{"formula": "In6PAs5", "sg": "P3m1", "xc": "MACE-MPA-0 (machine-learned potential)", "modulus of rigidity (Hill average) [GPa]": 23.08, "isotropic Young's modulus in the Voigt–Reuss–Hill (VRH) scheme [GPa]": 60.69, "elastic tensor component C11 [GPa]": 85.95, "elastic tensor component C12 [GPa]": 45.77, "elastic tensor component C13 [GPa]": 30.50, "elastic tensor component C33 [GPa]": 106.5}
{"formula": "Hf2Zr2NbN5", "sg": "R3m, no. 160", "xc": "r2SCAN meta-GGA", "formation energy from the elements [eV/atom]": -1.8}